PBEsol predicts that N/F co-substituted rutile TiO₂ (1 N and 1 F per 16 f.u., each replacing one O) (lowest arrangement found, stress-free, space group Fmm2, the ideal rutile cell's axes a ≤ b) (remark: not checked against measurements; functionals disagree on how polar it is; undoped rutile TiO2 comes out much too soft; includes local shifts around the defects) has a mean polar displacement of Ti along a of 0.032 Å, a mean polar displacement of Ti along b of 0.032 Å and a mean polar displacement of Ti along c of 0.000 Å.
r2SCAN+rVV10 gives Ca/Ge co-doped zinc-blende GaN (16.7% Ca and 16.7% Ge, as fractions of cation sites) (stress-free, one quasi-random Ga32Ca8Ge8N48 cell) a mean Bader charge of Ga of 1.63 e, a mean Bader charge of Ge of 2.02 e, a mean Bader charge of Ca of 1.44 e and a mean Bader charge of N of -1.66 e.
harmonic transition-state theory on r2SCAN+rVV10//rev-vdW-DF2 predicts that the reaction SiH2Cl* → SiH2* + Cl* on Ir(111) (remark: the same calculation in rev-vdW-DF2 missed its lab check on barriers; further bonds break past the saddle) has a log10 of the forward rate constant in s⁻¹ (200 °C) of 9.2, a log10 of the forward rate constant in s⁻¹ (300 °C) of 9.8, a log10 of the forward rate constant in s⁻¹ (400 °C) of 10.2 and a log10 of the backward rate constant in s⁻¹ (300 °C, per site at unit coverages) of 6.4.
transition-state theory on r2SCAN+rVV10 predicts that the ligand transfer F* + HBr → Br* + HF, which hands Br to the added Al atom (originally bonded to 5 F) on α-AlF₃(01-12) + 1 AlF₃ (1.92 nm² cell) (remark: this method missed its lab check on barriers; the barrier may be largely the molecule's release from another site) has a log10 of the rate of crossing the barrier in s⁻¹ (from the gas at 1 Torr, per free site, 250 °C) of -3.2, a log10 of the rate of crossing the barrier in s⁻¹ (from the gas at 1 Torr, per free site, 350 °C) of -2.2, a log10 of the rate constant of crossing the barrier in s⁻¹ (from the adsorbed state, 150 °C) of -5.2, a log10 of the rate constant of crossing the barrier in s⁻¹ (from the adsorbed state, 250 °C) of -1.7 and a log10 of the rate constant of crossing the barrier in s⁻¹ (from the adsorbed state, 350 °C) of 0.8.
r2SCAN on r2SCAN+rVV10 geometries gives one Ne atom in AlN (amorphous) (at one cell's bottleneck, in a ring of 4 Al and 4 N atoms, centred 1.68 Å from the nearest atom of the undisturbed glass, closest contact Ne to Al 2.04 Å) (remark: not checked against measurements; a learned potential made the glass; bonds of the glass change) a barrier to permeation (highest point of the easiest path through the glass, relative to the free gas) of 4.02 eV and a barrier to diffusion (highest point of the easiest path through the glass, relative to the lowest site) of 2.72 eV.
r2SCAN+rVV10 gives the reaction [C6H6N]* + Hf(OtBu)4 → OtBu* + [C6H6N]Hf(OtBu)3 (Hf(OtBu)4 = tetrakis(tert-butoxo)hafnium) at a full inhibitor layer of aniline (bound by aniline + OH* → C6H6N* + H2O; 4.2 per nm²), less one molecule per cell, on amorphous HfO2 with 6.7 OH per nm² (1.19 nm² cell) (remark: an unconfirmed saddle; one patch of a glass that a learned potential made) a Bader charge of the reacting N atom at the transition state of -1.32 e and a Bader charge of the reacting O atom at the transition state of -1.24 e.
transition-state theory on rev-vdW-DF2//r2SCAN+rVV10 predicts that HfCl4 adsorbed on a full inhibitor layer of hexafluoroacetylacetone (enol) (bound by Hhfac + NH2* → C5HO2F6* + NH3; 1.7 per nm²) on NH₂/NH-terminated amorphous Si₃N₄ (4.3 NH₂/nm², 4.3 NH/nm²) (1.16 nm² cell) (remark: not checked against measurements; one patch of a glass that a learned potential made; the slab has a lower form; with estimated vibrations) has a log10 of the rate constant of molecular desorption in s⁻¹ (150 °C) of 12.2.
r2SCAN+rVV10 gives one Mg atom on free-standing monolayer 1T-HfS2 with two S vacancies, one in each face and as close as they can be (where it lands) (remark: this method missed its lab check) a distance from the sheet's mid-plane of 2.06 Å.
RPBE on rescaled rev-vdW-DF2 geometries predicts that Al_Ti in C49-TiSi₂(021) (Si termination, site depth 1.3 Å) (axes a < c < b, Al relaxes off the site) (remark: the same calculation in rev-vdW-DF2 missed its lab check on pure metals; the real surface would probably be partly covered by its own adatoms; reference state: metastable, as a structure with a displaced host atom lies lower) has a segregation energy (from the like site 4.5 Å deep, negative if this site is favored) of -1.14 eV.
LDA predicts that wurtzite AlN with B on 4.17% of the cation sites ((0001) film at -3% biaxial strain, one quasi-random Al46B2N48 cell) (remark: the same calculation in r2SCAN+rVV10 missed its lab check) has an optical permittivity perpendicular to c of 4.42 and an optical permittivity along c of 4.72.
transition-state theory on r2SCAN+rVV10 predicts that the reaction Si-O + H2O → Si-OH + H-O of one molecule with one Si-O bond in MgSiO₃ (amorphous) (at one 1.62 Å bond picked as typical, with the attacked Si bonded to 4 O, and the leaving O to 2 Si at an angle of 122° to the bond) (remark: not checked against measurements; a learned potential made the glass; other bonds change too; may be several orders of magnitude too high; the search is unsure in glasses with a metal; the highest of 2 saddles; includes the molecule's move from another atom, where it may react more easily; rough, as the saddle's unstable mode wasn't resolved; the attacked bond doesn't fully break; no tunnelling or back reaction) has a log10 of the rate constant in s⁻¹ (once the molecule is beside the bond, 25 °C) of -15.0.
HSE06+rVV10 on r2SCAN+rVV10 geometries gives one Fe atom on free-standing monolayer 1H-WS2 with two neighbouring empty S columns (where it lands, in a periodic sheet of 77 atoms) a highest filled level relative to the vacuum (on the atom's side) of -5.53 eV and a lowest empty level relative to the vacuum (on the atom's side) of -4.60 eV.
rev-vdW-DF2//r2SCAN+rVV10 gives the reaction H2S(g) → S(surface) + H2(g) on initially bare Cu(111), after adsorbing 6.1 S per nm² (0.66 nm² cell) (remark: r2SCAN+rVV10 missed its lab check) a mean reaction energy (from zero up to this coverage) of -1.15 eV.
harmonic transition-state theory on RPBE//rev-vdW-DF2 gives the elementary step Rh(CH₂CHCH₂)₃* → Rh(CH₂CHCH₂)₂(CH₂CHCH)* + H* on H-covered Rh(111) with 12.7 preadsorbed H atoms per nm² (1.57 nm² cell) (remark: any barrier to entering the layer is left out; may be too fast, as any rise to the separated fragments isn't counted) a log10 of the reaction probability per collision from the gas (300 °C, if the layer doesn't block it) of -13.5.
r2SCAN predicts that hexagonal GaN in P6₃mc (wurtzite structure, in tension along [2-1-13], other stresses relaxed) has a true tensile stress (at 1% tensile strain) of 2.78 GPa, a true tensile stress (at 2.5% tensile strain) of 6.94 GPa, a true tensile stress (at 5% tensile strain) of 13.5 GPa, a true tensile stress (at 7.5% tensile strain) of 19.5 GPa, a true tensile stress (at 10% tensile strain) of 25.0 GPa and a true tensile stress (at 12.5% tensile strain) of 29.7 GPa.
r2SCAN predicts that bismuth at the coincidence-lattice interface of copper (111) with the oxygen-terminated (0001) face of α-phase Al₂O₃ (substituting on the most open Cu site, one solute atom per 0.72 nm², matched at 13:4 surface cells, rotated by 13.9°, Al2O3 strained by -4.2% and -4.2%) (remark: not checked against measurements; an idealized interface, with no sites tried inside the Al2O3; the host has moments that may be an artifact) has a segregation energy from a substitutional site in bulk Cu (negative if bound) of -0.43 eV.
HSE06 on r2SCAN+rVV10 geometries predicts that the 180° domain boundary on (10-10) in wurtzite BN (the zigzag inversion boundary IDB*, at -2% biaxial strain across the polar axis) (remark: not checked against measurements; small changes of the gap are unreliable) has a computed band gap (of a single domain, on the supercell's k-mesh) of 6.5 eV, a computed band gap (with the walls, on the supercell's k-mesh) of 6.5 eV, a valence band edge relative to a single domain's of 0.00 eV and a conduction band edge relative to a single domain's of -0.05 eV.
r2SCAN+rVV10 predicts that CO2 adsorbed on amorphous SiO2 with 4.1 OH per nm² (coverage 0.69 per nm², intact) (remark: this method missed its lab check; one small patch, and a learned potential made the glass; the surface is metastable, as it has a lower form; at best metastable, as a reacted form is lower in r2SCAN+rVV10) has an adsorption energy (negative if bound) of -0.40 eV.
HSE06 on r2SCAN geometries gives an O atom (bonded to 2 In, 1 Ga and 1 Zn at 1.82 to 2.36 Å) in a-In–Ga–Zn–O with cation ratio In:Ga:Zn = 2:1:2 (defect-free, quenched sample 2) (remark: such values missed their lab check; a learned potential made the glass) a quadrupole coupling C_Q of ¹⁷O of 2.68 MHz.
rev-vdW-DF2 predicts that Zn in place of one Mo atom 4.6 Å below the Mo(100) surface has a height of Zn above the clean surface's top atoms of -4.60 Å, a displacement of Zn from the lattice site of 0.01 Å, a distance from Zn to the nearest Mo of 2.75 Å, a Bader charge of Zn of -0.16 e and a largest displacement of a host atom of 0.07 Å.
harmonic free energies on RPBE//rev-vdW-DF2 predicts that O adatom layer on the (111) face of nickel (0.85 nm² cell) (remark: not checked against measurements; rough, and ignores reactions) has an equilibrium coverage (200 °C, under 10 Pa of O2) of 9.4 per nm², an equilibrium coverage (300 °C, under 10 Pa of O2) of 9.4 per nm² and an equilibrium coverage (400 °C, under 10 Pa of O2) of 9.4 per nm².
LDA gives wurtzite GaN with Er on 4.17% of the cation sites (stress-free, one quasi-random Ga46Er2N48 cell, lowest unconstrained path found for polarization reversal in 48 formula units) (remark: not checked against measurements) a switching barrier of 114.2 meV per formula unit.
LAK on r2SCAN geometries predicts that an In atom (bonded to 5 O; 2.64 Å from the defect) at interstitial H (charge -1; as a hydroxyl; nearest metals Zn at 2.4 Å, In at 2.5 Å, In at 2.5 Å, In at 2.6 Å and Ga at 2.9 Å) in a-InGaZnO₄ at a low density of 5.53 g/cm³ (remark: such values missed their lab check, which had only other elements; a learned potential made the glass; it may ionize in a larger cell; metals trap two of the electrons, and in HSE06 such forms are almost never as stable as charge +1) has a quadrupole coupling C_Q of ¹¹⁵In of 338 MHz.
rev-vdW-DF2 gives the Si-terminated Mo₃Si(110) surface with one Si atom at 3.2 Å depth replaced by W (remark: this method missed its lab check on pure metals) a substitution energy (W taken from solid W, Si returned to solid Si) of 2.06 eV.
r2SCAN gives an O atom (bonded to 2 In and 1 Zn; 3.58 Å from the defect) at an O vacancy holding one H (charge +1; as H on metal; the missing O was bonded to 1 Ga and 2 Zn; nearest metals Zn at 1.7 Å, Zn at 1.8 Å, Ga at 2.6 Å, Zn at 3.1 Å and Ga at 3.2 Å) in a-In–Ga–Zn–O with cation ratio In:Ga:Zn = 1:1:2 (remark: not checked against measurements; a learned potential made the glass; without the cell's charged background, about 0.2 eV higher per unit of positive charge; with the core hole its sign may differ) an initial-state O 1s binding-energy shift (relative to its element's mean in the defect-free film) of -0.49 eV and an initial-state O 1s binding-energy shift (relative to the same atom without the defect) of -0.02 eV.
r2SCAN+rVV10//rev-vdW-DF2 gives Rh(CH₃)F₅ adsorbed on RhAl(110) exposing both Al and Rh atoms (remark: the same calculation in rev-vdW-DF2 missed its lab check; some starts fell apart, so it may be short-lived) a formation energy (against Rh(s), CH4(g), HF(g) and H2(g)) of 0.64 eV.
r2SCAN ΔSCF gives a Ga atom (neighbours O at 1.77, 1.82 and 1.83 Å; H at 1.67 Å; nearest metal Zn at 2.86 Å; 1.67 Å from the defect) at an O vacancy holding one H (charge -1; as H on metal; the missing O was bonded to 1 In, 1 Ga and 2 Zn; nearest metals Zn at 1.9 Å, Ga at 1.9 Å, In at 2.2 Å, Zn at 2.3 Å and Zn at 3.4 Å) in amorphous In-Ga-Zn oxide (In:Ga:Zn = 5:1:6) (remark: not checked against measurements; a learned potential made the glass; it may ionize in a larger cell; metals trap two of the electrons, and in HSE06 such forms are almost never as stable as charge +1; without the cell's charged background, about 0.2 eV higher per unit of positive charge) a core-level Ga 2p binding-energy shift (relative to its element's mean in the defect-free film) of -0.14 eV.
scalar-relativistic r2SCAN predicts that an isolated neutral Cr–Kr atom pair (lowest electronic state found, head-on collision, by centre-of-mass energy) (remark: not checked against measurements) has a distance of closest approach (at 1000 eV) of 0.564 Å and a distance of closest approach (at 3000 eV) of 0.3902 Å.
r2SCAN+rVV10 predicts that the reaction Si-N + NH3 → Si-NH2 + H-N of one molecule with one Si-N bond in Si₂N₂O (amorphous) (lowest found in a search over such bonds) (remark: this method missed its lab check on reaction energies; a learned potential made the glass) has a reaction energy (from the free gas and the empty glass, negative if favourable) of -1.15 eV.
r2SCAN predicts that a Ga atom (with a share of the trapped electrons; neighbours O at 1.86, 1.88 and 1.94 Å; nearest metal In at 2.66 Å; 1.47 Å from the defect) at an O vacancy (charge 0; the missing O was bonded to 3 In and 1 Ga; nearest metals Ga at 1.5 Å, In at 1.8 Å, In at 2.4 Å, In at 3.3 Å and Ga at 3.3 Å) in amorphous In-Ga oxide (In:Ga = 3:1) (remark: not checked against measurements; a learned potential made the glass; with the core hole its sign may differ) has an initial-state Ga 1s binding-energy shift (relative to its element's mean in the defect-free film) of 0.23 eV and an initial-state Ga 1s binding-energy shift (relative to the same atom without the defect) of 0.12 eV.
B2GP-PLYP-D3(BJ)//ωB97X-D3(BJ) predicts that the GeF(NH₂)₂⁻ + NH₂ channel of dissociative attachment to GeF(NH₂)₃ in the gas phase (remark: not checked against measurements) has a thermochemical threshold energy at 0 K of 1.68 eV.
r2SCAN gives Ga-substituted wurtzite Al₀.₆₇Sc₀.₃₃N (8.33% cation-site substitution) ((0001) film at 0% biaxial strain, one quasi-random Al28Sc16Ga4N48 cell, single domain) (remark: not checked against measurements) a piezoelectric constant e33 of 2.35 C/m², a piezoelectric constant e31 of -0.70 C/m², a piezoelectric constant e15 of -0.24 C/m² and a piezoelectric constant e31,f of a clamped film of -2.12 C/m².